Simulation summary

Task: estimate the HSE06-D3(BJ)//r2SCAN+rVV10 with a ωB97M-V cluster correction result for the reaction Si-H* + Si2Cl6 → Si-Si(SiCl3)Cl2* + HCl (ligand exchange on a hydrogen-ended surface; SiCl3 = trichlorosilyl) on H-passivated Si(111) with a single H on every outermost Si atom (simulation cell of area 1.15 nm²) (remark: not checked against measurements).
Answer: reactant E_ad (negative for exothermic adsorption) -0.46 eV, ΔE_rxn (separated reactants → separated products) 0.38 eV, energy of the adsorbed products relative to the separated reactants, prior to desorption 0.16 eV and ΔE_des (gaseous product) 0.22 eV